Task: estimate the DFT-PBEsol result for FeNi<sub>5</sub>Ga<sub>2</sub> (space group I4/mmm, #139).
Answer: c<sub>13</sub> 177.9 GPa, c<sub>33</sub> 243.4 GPa, c<sub>44</sub> 123.5 GPa, highest spin magnetic moment among all atomic sites 2.920 Bohr magnetons, ν<sub>VRH</sub> 0.322 and polycrystalline longitudinal elastic wave velocity v<sub>l</sub> 5.814 km s⁻¹

Task: estimate the DFT-PBEsol result for CoAu<sub>2</sub>AgIn (space group P3m1, #156).
Answer: c<sub>13</sub> 80.15 GPa, c<sub>33</sub> 192.3 GPa, c<sub>44</sub> 28.32 GPa, highest spin magnetic moment among all atomic sites 1.309 Bohr magnetons, ν<sub>VRH</sub> 0.409 and polycrystalline longitudinal elastic wave velocity v<sub>l</sub> 3.474 km s⁻¹

Q: What does DFT-r2SCAN give for LaPt<sub>2</sub>Ni<sub>3</sub> (space group P6/mmm, #191)?
A: The c<sub>13</sub> is 102.2 GPa, the c<sub>33</sub> is 302.7 GPa, the c<sub>44</sub> is 64.81 GPa, the highest spin magnetic moment among all atomic sites is 0.622 Bohr magnetons, the ν<sub>VRH</sub> is 0.323 and the polycrystalline longitudinal elastic wave velocity v<sub>l</sub> is 4.500 km s⁻¹.

Task: estimate the rev-vdW-DF2 result for CrTe<sub>3</sub>Se<sub>8</sub> (space group P-3m1, #164).
Answer: c<sub>13</sub> 23.26 GPa, c<sub>33</sub> 31.92 GPa, c<sub>44</sub> 15.00 GPa, highest spin magnetic moment among all atomic sites 2.511 Bohr magnetons, mixing energy relative to TeSe<sub>2</sub> and CrSe<sub>2</sub> in the P-3m1 structure 20.79 meV per atom and ν<sub>VRH</sub> 0.278